formula  symmetry  theory  theoretical least direct gap [eV]
ZnAlBS4  I-4  r²SCAN  3.53